First-principles data

| formula | symmetry | system | functional | remark | result |
|---|---|---|---|---|---|
| Sc6GeTe5 | C2/m | (010) surface, 12.2 Å film | HSE06 | doubtful: it includes the strain energy of another functional's geometry | surface formation energy 0.60 J/m^2 |
| Ca6Pd5Ag | Cmmm, orthorhombic | - | r²SCAN | - | average volume per atom 22.0 Å³ per atom |
| VPtSSe3 | Cm | sheet, 1 layer | HSE06+D3(BJ) | doubtful: this k-mesh is coarse for a metal | E_vac − E_VBM 6.03 eV |
| Cr3Si-type Ti3Pt | - | Mo replacing Ti (MoTi), 1 in 24 | r²SCAN | - | substitution energy 0.09 eV |
| L12 Fe3Ga | Pm-3m, cubic | Hg replacing Ga (HgGa), 12.5% Hg | r²SCAN | - | average DOS within approximately ±0.4 eV of the Fermi level 0.517 states/eV per atom; spin polarization around the Fermi energy -49.10 %; total spin magnetic moment of the cell 59.34 Bohr magnetons; max. atomic spin moment m_s 2.669 Bohr magnetons |
| In2SiS3 | P-1, triclinic | - | rVV10 | - | enthalpy of formation -0.62 eV/atom |
| Pb3Sn3Se2Te4 | Cm, monoclinic | neutral Pb vacancy (VPb) (site 1 of 3), 36-atom cell | r²SCAN | - | average outward relaxation of the first-neighbor shell around the defect 0.074 angstrom; maximum change in position of a host atom 0.162 angstrom |
| AgMnSe2 | P-3m1, trigonal | - | GGA-PBEsol | - | elastic constant C12 61.48 GPa; elastic constant C13 68.15 GPa; elastic constant C33 103.6 GPa; elastic constant C44 11.45 GPa; max. atomic spin moment m_s 3.797 Bohr magnetons; ν_H 0.416 |